{"formula": "La₂Os₄Ga₃CuC₂", "sg": "I4mm, #107", "xc": "HSEsol+SOC", "electronic density of states near the Fermi level (within about 0.4 eV) [states/eV per atom]": 0.229}
{"formula": "LaRu", "sg": "P6₃/mmc, #194", "case": "neutral C interstitial defect, 32-atom cell, μ_i = μ_i(pure element)", "xc": "HSE06", "remark": "doubtful: it includes the strain energy of another functional's geometry", "formation energy [eV]": 1.01}
{"formula": "Cs2AgF4", "sg": "I4/mmm", "xc": "GGA-PBEsol", "ΔH_f [eV atom⁻¹]": -2.10}
{"formula": "Hf3ZrN4", "sg": "R3m", "xc": "r²SCAN", "electronic density of states near the Fermi level (within about 0.4 eV) [states/eV per atom]": 0.315}
{"formula": "RuIrPd", "sg": "P3m1", "case": "(11-20) surface, 8.1 Å film", "xc": "LDA", "vacuum work function [eV]": 4.77}
{"formula": "Sc₅Sb₄S", "sg": "I4/mmm, #139", "case": "(001) face, thickness t = 14.2 Å", "xc": "GGA-PBEsol", "calculated E_gap [eV]": 0.00}
{"formula": "Ta₅Pd₂", "sg": "I4/mmm, #139", "xc": "optPBE-vdW", "electronic density of states near the Fermi level (within about 0.4 eV) [states/eV per atom]": 0.877}
{"formula": "inverse perovskite Sc₃InN", "xc": "r2SCAN-L", "electronic density of states near the Fermi level (within about 0.4 eV) [states/eV per atom]": 0.482}
{"formula": "Pd₂Au₃In₂", "case": "(100) film, about 9 Å thick, orientation given in the ordered crystal's axes, with tin in place of the outermost palladium", "xc": "mBEEF", "remark": "doubtful", "electronic density of states near the Fermi level (within about 0.2 eV) [states/eV per atom]": 0.389}
{"formula": "Mo₂SSe₂Te", "case": "substitutional As on the Se site (site 2 of 2) in a sheet, 1 in every 12 substituted", "xc": "LDA", "remark": "doubtful", "vacuum work function [eV]": 4.99}
{"formula": "K₂As₃", "sg": "Fmmm, #69", "case": "substitutional Ba on the K site (8-fold site), 1 in every 12 substituted", "xc": "r²SCAN", "energy of substitution [eV]": -0.67}
{"formula": "LaYSc₈Ni₁₀", "sg": "I4/mmm, #139", "xc": "MACE-MPA-0 (machine-learned potential)", "incompressibility [GPa]": 99}